## Al3 Hf2 Mn4 (space group P3̄m1, trigonal), in the unit cell of Ti₂Mn₄Al₃
SCAN results
D(E) averaged from about 0.2 eV below to about 0.2 eV above EF: 0.406 states/eV per atom
near-EF spin polarization: -99.41 %
maximum site-projected spin moment: 1.573 μB

## Cr5 Fe3 Mn3 Si5 (space group R3m, rhombohedral), -3% biaxial strain parallel to (0001)
DFT-PBEsol results
remark: doubtful
near-EF spin polarization: 34.29 %
maximum site-projected spin moment: 1.776 μB
strain energy: 26.12 meV atom⁻¹
average of the two in-plane principal stresses (tension taken as positive): -13.01 GPa

## Pt1 Ru7 W2 (space group P3m1, trigonal)
SevenNet-0 (machine-learned potential) results
elastic stiffness coefficient c44: 31.84 GPa
Poisson's ratio from the Hill-averaged bulk and shear moduli: 0.439
speed of sound (longitudinal, polycrystalline): 4.885 km/s
S-wave velocity of the polycrystalline material: 1.617 km/s
θD^el: 223.6 K

## Ba2 In1 Te4 (space group P2₁/m, monoclinic)
WC results
remark: doubtful: it includes the strain energy of another functional's geometry
heat of formation: -1.18 eV atom⁻¹

## C4F6 (space group R-3m), at 6 GPa
r2SCAN+D3(BJ) results
remark: doubtful
effective mass of electrons: 3.08 m0

## Mo1 O3 (space group P6₃, hexagonal)
rSCAN results
hole eff. mass (directional harmonic avg.): 7.252 m0

## F6 Ge1 K2 Mn1 (space group R3̄, rhombohedral), -2% biaxial strain parallel to (0001)
DFT-PBEsol results
maximum site-projected spin moment: 4.498 μB
strain energy: 3.986 meV atom⁻¹
average of the two in-plane principal stresses (tension taken as positive): -1.821 GPa

## Fr3RbBrCl3 (space group Amm2), on the lattice of Fr3KBrCl3
mBEEF results
median optical transition energy E_med: 11.34 eV

## ordered Mg₁.₅Zn₀.₅SnO₃ (space group P4mm, tetragonal)
DFT (LDA) results
effective mass of electrons: 0.36 m0

## N1 Se1 (space group P2₁/c, monoclinic)
HSE06+D3(BJ) results
theoretical bandgap energy: 1.46 eV

## BeOsSi (space group I4mm)
hybrid DFT (HSE06) results
theoretical minimum direct band gap: 2.408 eV
hole eff. mass (directional harmonic avg.): 0.293 m0

## ordered In₀.₈Al₀.₂As (space group Cm, monoclinic), -0.75% biaxial strain parallel to (100)
BEEF-vdW results
remark: doubtful: the gap is so narrow that the bands may be crossed or inverted
theoretical bandgap energy: 0.12 eV